monoclinic K₂Li₂ThO₄ (space group C2/m); HSE06; bulk modulus: 52 GPa
ScCo2Ag (space group P4/mmm); MACE-MPA-0 (machine-learned potential); bulk modulus: 129 GPa
rhombohedral In₇As₆Sb (space group R3m); PET-OMAD-S+D3(BJ) (machine-learned potential); bulk modulus: 57 GPa
hexagonal Sr₃BAsO₃ (space group P6₃/mmc); SevenNet-l3i5 (machine-learned potential); bulk modulus: 56 GPa
GdSH (space group P63/mmc); PET-OMat-S (machine-learned potential); bulk modulus: 93 GPa
monoclinic Ti₂NbGeSi₅ (space group C2); PET-MAD-S 1.6 (machine-learned potential); bulk modulus: 140 GPa
MgGa2HfO6 (space group R3); MACE-MPA-0 (machine-learned potential); bulk modulus: 159 GPa
rhombohedral Zr₃Mg₂ (space group R3̄m); GGA-PBEsol; bulk modulus: 78 GPa